crystal & space group & case & functional & remark & result \\
\hline
BiYO2I2 & P4mm & - & evGW@r2SCAN & - & calculated band gap 3.49 eV \\
La2AuAl7 & P-4m2 & - & DFT-HSE06 & - & calculated band gap 0.00 eV \\
Ru3FeCo4 & Im-3m & - & DFT-HSE06 & - & magnetic moment 2.24 μB per atom \\
GaCoSc2 & P4/mmm & - & PET-OMat-S (machine-learned potential) & - & volume 17.2 Å³ per atom \\
SnSr2I6 & C2/m & - & r2SCAN+D3(BJ) & - & shortest distance from I to its first shell of neighbours 3.192 Å; longest distance from I to its first shell of neighbours 3.288 Å \\
CsClF6 & R-3 & - & DFT-PBEsol & - & lattice constant c 7.875 Å; density 3.310 g/cm³; mean distance to the nearest neighbour 1.964 Å \\
Ru7Nb & P-6m2 & - & DFT-HSE06 & - & volume 13.7 Å³ per atom \\
CaLiBi & I4/mmm & - & HSE12+SOC & - & volume 27.8 Å³ per atom \\
CaBa2S3 & Immm & - & DFT-PBEsol & doubtful & electron effective mass 0.42 electron masses \\
ordered Hf0.5Ti1.5Zr2N & Fmmm & - & HSE12 & - & calculated band gap 0.00 eV \\
NaSe & R3m & - & DFT-PBEsol & without LO-TO splitting & highest zone-center phonon 239 cm⁻¹ \\
ordered Mg0.5Hg0.5Te & Pmn2_1 & in the MgCdTe2 lattice & DFT-HSE06 & - & calculated smallest direct gap 1.299 eV \\